Simulation summary

| Crystal | Space group | Case | Theory | Direction-averaged surface stress (tensile positive) [N/m] |
|---|---|---|---|---|
| L21 Rh2CuSn | - | (100) surface, outermost layer half a plane of Rh, subsurface CuSn | DFT-r2SCAN | 2.0 |
| Th2Ag | No. 140 | (211) surface, outermost layer Ag, subsurface Th | DFT-r2SCAN | 1.1 |